Calculated properties

[hybrid DFT (HSE06)] monoclinic hafnium dioxide, complex of a substitutional indium impurity at the hafnium site and a substitutional calcium impurity at the hafnium site (remark: shallow levels aren't counted): q_min (most negative stable charge) = -3 e